Simulation summary

1. a free-standing (-111) film of 6 cation layers cut from monoclinic (P21/c) ZrO2, bare, doped with 2 Y for Zr and 1 O vacancy per 44 Å² cell, dopants in the outermost cation layer: r2SCAN on r2SCAN+rVV10 geometries (remark: not checked against measurements) solution energy relative to bixbyite Y₂O₃ and monoclinic ZrO₂ -0.271 eV per Y, doping-induced change in the vacuum level difference (dopant-side surface minus opposite surface) -1.05 eV
2. polar o-phase (Pca21) Hf₀.₅Zr₀.₅O₂ (100) film with 6 layers of metal ions and vacuum on both sides, polar axis c, Hf and Zr in alternate planes, 1×2 cell, bare, doped with 2 Y for Hf and 1 O vacancy per 51 Å² cell, dopants in the outermost cation layer at the face with the lower vacuum level before doping: r2SCAN on r2SCAN+rVV10 geometries (remark: not checked against measurements; the doped film is only metastable) solution energy relative to bixbyite Y₂O₃ and monoclinic HfO₂ 0.190 eV per Y, vacuum-level offset relative to its undoped value (high-E_vac face minus low-E_vac face, labelled prior to doping) 1.22 eV
3. a free-standing (-111) film of 6 cation layers cut from monoclinic (P21/c) HfO2, bare, doped with 1 Y for Hf and 1 interstitial H per 44 Å² cell, dopants in the middle layers: PBEsol on r2SCAN+rVV10 geometries (remark: not checked against measurements) solution energy (taking up bixbyite Y2O3 and H2O and giving off monoclinic HfO2) 0.125 eV per Y, magnitude of the dopant-induced change in the vacuum potential step across the slab 0.13 eV